Simulation summary

Rh2CuV intermetallic (No. 225) by r²SCAN-L → atomic volume 13 Å^3/atom
HfTiAl2 (P4/mmm), +1.5% shear strain between [001] and [110] by DFT-r2SCAN → lowest zone-center optical phonon frequency (negative if imaginary) 215.5 cm^-1
ZrSi2CGe2 (Imm2), +3% biaxial strain in the (100) plane, other dimensions held by AM05 → electronic DOS in a window of about ±0.2 eV centered on the Fermi energy 0.316 states/eV per atom
double perovskite NbAlSr2O6 by DFT-PBEsol (remark: without LO-TO splitting) → highest phonon wavenumber at q = 0 (without LO–TO splitting) 841 cm^-1